Ru(EtCp)2 adsorbed on aminated monoclinic HfO2(001), with 3.8 bridging NH2 and 3.8 bridging OH per nm², coverage 0.95 per nm², intact | r2SCAN+rVV10 (remark: the surface is metastable, as it has a lower form) | surface deformation energy 0.01 eV | distortion energy of the adsorbate, E_dist,ads 0.03 eV | ΔE_int of the deformed adsorbate and slab -0.93 eV | ΔEc,nl on adsorption (nonlocal dispersion term) -0.65 eV
adsorbed PH3 on a bare monoclinic ZrO2 (001) surface, molecular adsorbate, areal density 0.93 nm⁻² | r2SCAN+rVV10 (remark: the surface is metastable, as it has a lower form) | surface deformation energy 0.10 eV | distortion energy of the adsorbate, E_dist,ads 0.06 eV | ΔE_int of the deformed adsorbate and slab -1.04 eV | ΔEc,nl on adsorption (nonlocal dispersion term) -0.20 eV | zero-point energy change upon adsorption (ΔZPE) 0.08 eV | top harmonic vibrational wavenumber of the adsorbate 2498 cm-1